DFT results

Formula	Space group	System	Theory	Remark	Result
KAgTiF6	P312	-	r2SCAN	-	volume 17 Å3/atom
SnLi2MgTe4	#82	-	HISS+SOC	-	computed energy gap 2.1 eV
Sc2NS	#160	-	HSE06	-	computed energy gap 0.0 eV
BiAl2Se	#166	-	HSE06	doubtful	average Fermi velocity 11.18 10⁵ m/s
Ir2Rh2Cu	Cm	-	r²SCAN+SOC	-	volume 14 Å3/atom
PbFeMn2	#123	-	PBEsol	-	lowest zone-centre optic mode frequency (negative when imaginary) 116.8 cm^-1
SrCu	Cmcm	-	WC	-	D(E) averaged from about 0.2 eV below to about 0.2 eV above EF 0.557 states/eV per atom; average Fermi velocity 5.465 10⁵ m/s
PtNiTi2	#99	-	HSE06	-	D(E) averaged from about 0.2 eV below to about 0.2 eV above EF 0.850 states/eV per atom; average Fermi velocity 3.245 10⁵ m/s
ZrLi2KCsSe4	#3	uniaxial strain ε = -3% along [100]	PET-MAD-S 1.6 (machine-learned potential)	-	volume 30 Å3/atom
AlZn2Y3Mg3	#189	-	PBEsol	-	lowest zone-centre optic mode frequency (negative when imaginary) 96.08 cm^-1; phonon-limited basal-plane resistivity at 300 K 113.6 μΩ·cm; 300 K lattice-scattering resistivity along c 23.59 μΩ·cm; total EPC strength λ 0.331; mean free path of electrons at 300 K 5.014 nm
Au2NaKTe2	#38	-	HSE06	-	E_form -0.7 eV atom⁻¹
MgCdZn2S4	R3m	-2.4% uniaxial strain along [11-20]	B1WC	-	computed direct band gap 2.587 eV